First-principles data

When tetragonal IrGaGe (P4mm) is calculated with r2SCAN, the atomic volume is 16 Å^3/atom.
We ran HSE06+D3 on NOF (P212121) and found that its atomic volume is 16 Å^3/atom.